r2SCAN predicts that SrIrP in P213 has an E_f of -1.13 eV per atom. r2SCAN+rVV10 predicts that Be4Se3S in P-4m2, #115 has an E_f of -1.01 eV per atom. HSE06+D3 predicts that wurtzite BeTe in P6_3mc, #186 has an E_f of -0.44 eV per atom. r2SCAN+rVV10 predicts that Y3AlSe6 in Cmc2_1, #36 has an E_f of -1.89 eV per atom. r2SCAN+rVV10 predicts that ZrCoBi in F-43m, #216 has an E_f of -0.43 eV per atom. r2SCAN gives YPt2In in P63/mmc an E_f of -1.07 eV per atom. r2SCAN predicts that NdPd6Au5 in Immm has an E_f of -0.36 eV per atom. r2SCAN+rVV10 predicts that Mn3Fe in Pmmm, #47 has an E_f of 0.04 eV per atom.